Simulation summary

Compound; Symmetry; System; Method; Remark; Result
Al2Ag2La; I4/mmm; -; LDA; -; density of states within about 0.4 eV of the Fermi level 0.654 states/eV per atom
CrTaN; P31m; -; r2SCAN; -; "lattice constant a 5.066 Å; lattice constant c 4.637 Å; density 11.94 g/cm³; mean distance to the nearest neighbour 2.000 Å; shortest distance between two atoms 1.906 Å"
Ruddlesden-Popper Ba2SnO4; I4/mmm; (100) surface, 6.2 Å film; HSE06; -; calculated smallest direct gap 3.392 eV
VSnPtSe6; Cm; sheet, 2 layers; HSEsol; doubtful: the run may have ended in a false, metastable or unconverged electronic or spin state; largest spin moment on one atom 1.732 μB
ordered GaAs0.25Sb0.75; Cm; neutral v_Ga defect (site 1 of 6), 32 atoms/cell; r2SCAN; -; "mean outward shift of the defect site's first shell of neighbours -0.248 Å; largest shift of a host atom 0.348 Å"
V3ZrC4; R-3m; O_C defect (next to 6 V), substitution level 1/16; r2SCAN; -; density of states within about 0.4 eV of the Fermi level 0.418 states/eV per atom
LaSbP2(010) slab; Cm; slab thickness = 15.9 Å; PBEsol; doubtful: the cells may differ in a second way, such as a distortion that only some of them made, so their differences needn't come from the stated change; calculated band gap 0.00 eV
PbSe2; I4/mcm; Ir substituting for Pb, 1 in 8; r2SCAN-L; -; substitution energy 2.33 eV
Mg2SeI2; R-3m; sheet, 2 layers; HSE12; -; calculated band gap 3.81 eV
Al5ScN6; P3m1; neutral v_Al defect (site 4 of 5), 48 atoms/cell; HSE06; -; "mean outward shift of the defect site's first shell of neighbours 0.227 Å; largest shift of a host atom 0.246 Å"
Hg10SSeTe8; P1; Sb substituting for Te (site 7 of 8), 1 in 16; LDA; doubtful; "net spin moment of the cell 0.492 μB; largest spin moment on one atom 0.115 μB"
InSb2Se; R3m; 2D sheet, 1L; HSEsol; doubtful; work function 5.55 eV
AgSrSi; I-4m2; neutral v_Sr defect (next to 8 Ag and 4 Si), 30 atoms/cell; HSEsol; -; density of states within about 0.4 eV of the Fermi level 0.453 states/eV per atom
TlKTe5; Cm; -; HSE06; -; "calculated widest gap near the Fermi level 0.640 eV; calculated gap between filled and empty levels 0.640 eV"
Cu3MoTe4; P-43m; -; mBEEF; -; density of states within about 0.4 eV of the Fermi level 0.690 states/eV per atom
PtRh2Ir(110) slab; P4/mmm; slab thickness = 3.8 Å; PBEsol; -; density of states within about 0.2 eV of the Fermi level 1.977 states/eV per atom
Sr2AuBiO6; C2/m; -; r2SCAN; -; "calculated widest gap near the Fermi level 1.877 eV; calculated gap between filled and empty levels 1.877 eV"
Ag3Co4Ir(11-20) slab; P3m1; slab thickness = 4.0 Å; HSE06; -; calculated band gap 0.00 eV
ordered TiIrCoGa0.5Al0.5; P-4m2; neutral Al_Ga defect, 32 atoms/cell; r2SCAN; -; "density of states within about 0.4 eV of the Fermi level 0.295 states/eV per atom; spin polarisation near the Fermi level 95.01 %; net spin moment of the cell 8 μB; largest spin moment on one atom 1.249 μB"
GaIn5Y6(100) slab; Cmmm; slab thickness = 7.8 Å; vdW-DF3-opt2; -; work function 3.94 eV
Nb4Ta2CN5(100) slab; C2/m; slab thickness = 16.9 Å; MS-B86bl; doubtful: it includes the strain energy of another functional's geometry; surface energy 2.31 J/m2
Ni3AgCu2Sn2; P-4m2; neutral Ag-on-Cu antisite, 32-atom cell, from the pure elements; PBEsol; -; formation energy 0.37 eV
In2ZrI6; R-3; sheet, 1 layer; r2SCAN; doubtful: it includes the strain energy of another functional's geometry; formation energy -1.00 eV/atom
LaAgCuGe2; I-4m2; neutral Ag-on-Cu antisite, 25-atom cell, from the pure elements; HSE06; doubtful: it includes the strain energy of another functional's geometry; formation energy 0.16 eV